Computed values

monoclinic HfO2(010) between TiN(001) electrodes, Hf atom (bonded to 6 O at 2.14 to 2.48 Å and 1 Hf at 3.08 Å; 2.1 Å from the defect's centre; 3.1 Å into the monoclinic HfO2(010) from the electrode's outer plane) at an O vacancy (4.4 Å into the monoclinic HfO2(010) from the electrode's outer plane) in a stack; r²SCAN ΔSCF (remark: atoms' shifts narrowly missed their lab check; one small model of the interface; the stack has a lower, rebuilt form; the oxide's binding energies are probably too high); Hf 4f XPS binding energy difference (solid vs. Fermi level minus gas-phase HfF4 vs. vacuum level): -9.27 eV